Simulation summary

VTaTe₄ (P2/m) | PBE+D3(BJ) | net magnetic moment μ: 0.23 μ_B/atom